{"formula": "CaLaYAg (110) surface", "sg": "P4mm", "case": "12.8 Å film", "xc": "optB88-vdW", "remark": "doubtful: it includes the strain energy of another functional's geometry", "γ_surf [J/m²]": 0.82}
{"formula": "FeGeOSe", "sg": "Pca2_1", "xc": "r2SCAN+rVV10", "remark": "not the ground state", "volume per atom [Å^3/atom]": 18.3}
{"formula": "perovskite strontium hafnium sulfide (100) surface", "sg": "Pnma", "case": "7.0 Å film", "xc": "r2SCAN+D3(BJ)+SOC", "calculated band-gap energy [eV]": 2.32}
{"formula": "NbW3S2Se6", "sg": "Imm2", "case": "Ga atom occupying a W lattice site (next to 6 Se), 1 in 6", "xc": "HSE06+D3(BJ)", "remark": "doubtful: it includes the strain energy of another functional's geometry", "substitution energy E_sub [eV]": 4.17}
{"formula": "CaV2O5", "sg": "Pmmn", "xc": "DD-RSH-CAM", "calculated energy gap between occupied and unoccupied states [eV]": 5.142, "largest single-site spin moment (m_max) [Bohr magnetons]": 0.825}
{"formula": "Zr2NiGe2", "sg": "C2/m", "xc": "optB86b-vdW", "density of states N(E) averaged over approximately EF ± 0.4 eV [states/eV per atom]": 0.533}
{"formula": "Rh2AgSi (110) surface", "sg": "P4/mmm", "case": "8.1 Å film", "xc": "PBEsol", "γ_surf [J/m²]": 1.86}
{"formula": "MgZn4S3Te2 (11-20) surface", "sg": "R3m", "case": "4.0 Å film", "xc": "HSE06", "calculated minimum direct band gap [eV]": 3.801}
{"formula": "CaMg6Y", "sg": "P-6m2", "xc": "r2SCAN", "lattice parameter a [Å]": 6.774, "c-axis lattice parameter [Å]": 5.215}
{"formula": "HgZn3SSe3", "sg": "Cm", "case": "(010) surface, 8.0 Å film", "xc": "LDA", "ionization potential (IP) [eV]": 5.92}
{"formula": "Si5C7", "sg": "Pmm2", "case": "As atom occupying a Si lattice site (site 4 of 5), 1 in 20", "xc": "GFN1-xTB (tight binding)", "density of states N(E) averaged over approximately EF ± 0.4 eV [states/eV per atom]": 0.116}
{"formula": "MgZrSc5Sn", "sg": "Amm2", "xc": "PBEsol", "bulk modulus B [GPa]": 67}
{"formula": "Ta2Nb4CN5", "sg": "C2/m", "xc": "r2SCAN", "lattice parameter a [Å]": 12.23, "b-axis lattice constant [Å]": 2.987, "c-axis lattice parameter [Å]": 7.584, "calculated density [g/cm³]": 10.54, "nearest-neighbor distance averaged over all atoms [Å]": 2.202, "lattice angle β of the conventional cell [°]": 112.0}
{"formula": "WMoSSe3", "sg": "R3m", "case": "As atom occupying a S lattice site, 1 in 4", "xc": "r2SCAN+D3(BJ)", "lattice parameter a [Å]": 3.288, "c-axis lattice parameter [Å]": 37.91, "average distance from the impurity site to the 3 nearest atoms [Å]": 2.518, "change in average atomic volume [%]": -0.378}
{"formula": "TaNbC (11-20) surface", "sg": "P3m1", "case": "7.8 Å film", "xc": "SevenNet-0 (machine-learned potential)", "γ_surf [J/m²]": 2.96}
{"formula": "CaSn2Se3", "sg": "C2/m", "case": "Sb atom occupying a Ca lattice site, 1 in 5", "xc": "HSE06", "calculated largest spacing between adjacent energy levels near the Fermi level [eV]": 0.405, "calculated energy gap between occupied and unoccupied states [eV]": 0.000}
{"formula": "Y4ScP5", "sg": "I4/m", "case": "neutral O interstitial, 30-atom cell", "xc": "SCAN+rVV10", "density of states N(E) averaged over approximately EF ± 0.4 eV [states/eV per atom]": 0.082}
{"formula": "palladium tetrafluoride", "case": "Co atom occupying a Pd lattice site in a sheet, 1 in 4", "xc": "LDA", "remark": "doubtful: the moment doesn't fit the electron count, so bands are partly filled on this k-mesh", "total magnetization of the cell [Bohr magnetons]": 2.033, "largest single-site spin moment (m_max) [Bohr magnetons]": 1.927}
{"formula": "LuAu4 (100) surface", "sg": "I4/m", "case": "9.9 Å film", "xc": "BEEF-vdW", "calculated band-gap energy [eV]": 0.00}
{"formula": "Sr2ZrO4", "sg": "Pbam", "xc": "r2SCAN", "ΔHf [eV atom⁻¹]": -3.39}
{"formula": "SrCuInS3", "sg": "Cmcm", "case": "neutral In on the Sr site, 36-atom cell, from the pure elements", "xc": "MS0", "remark": "doubtful: it includes the strain energy of another functional's geometry", "formation energy [eV]": 4.40}
{"formula": "Nb4CoIr3Pb4", "sg": "P-43m", "xc": "PBEsol", "calculated band-gap energy [eV]": 0.81}
{"formula": "Hf4RuRh", "sg": "P4/mmm", "xc": "MVS", "density of states N(E) averaged over approximately EF ± 0.4 eV [states/eV per atom]": 0.754}
{"formula": "AgCu2", "sg": "P3_112", "xc": "HSE06", "remark": "doubtful: it includes the strain energy of another functional's geometry", "ΔHf [eV atom⁻¹]": 0.08}
{"formula": "Ni5Pt3Pd6Al2", "sg": "C2", "xc": "SevenNet-l3i5 (machine-learned potential)", "formation energy referenced to the I4/mmm phases of Pt4Pd3Al and Ni4Pd3Al [meV atom⁻¹]": -15.41}
{"formula": "In4Al3Sb7", "sg": "Cm", "xc": "LDA", "calculated energy gap between occupied and unoccupied states [eV]": 0.023}
{"formula": "Ti2NbSi2", "sg": "P4/mbm", "case": "neutral Nb vacancy defect, 30-atom cell", "xc": "r2SCAN", "density of states N(E) averaged over approximately EF ± 0.4 eV [states/eV per atom]": 0.569}
{"formula": "TiPdP", "case": "(001) film, about 11 Å thick (on the ordered crystal's own axes), with V for the outermost Ti", "xc": "r2SCAN", "magnetic moment per atom [μB per atom]": 0.41}
{"formula": "FrCuCl3", "sg": "C2/c", "case": "neutral Fr vacancy defect, 30-atom cell, from the pure elements", "xc": "r2SCAN", "formation energy [eV]": 5.15}
{"formula": "InGa6P3Sb4", "sg": "Cm", "case": "neutral Sb-on-Ga antisite (site 1 of 6), 42-atom cell", "xc": "HSE06", "calculated energy gap between occupied and unoccupied states [eV]": 0.036}
{"formula": "ScInS3", "sg": "P21/m", "case": "sheet, 1 layer", "xc": "HSE06+D3", "calculated band-gap energy [eV]": 3.00}
{"formula": "Zr3Ir2AuAl3", "sg": "P-62m", "xc": "PBEsol", "ΔHf [eV atom⁻¹]": -0.83}